Q: What does PBEsol give for the (100) face of Nb2Pd in Fmmm (9.0 Å thick film)?
A: The electronic DOS in a window of about ±0.2 eV centered on the Fermi energy is 1.191 states/eV per atom.

Task: estimate the PBEsol result for the (010) face of ordered MgHf0.5Zr1.5N3 in C2/m (9.5 Å thick film).
Answer: electronic DOS in a window of about ±0.2 eV centered on the Fermi energy 0.348 states/eV per atom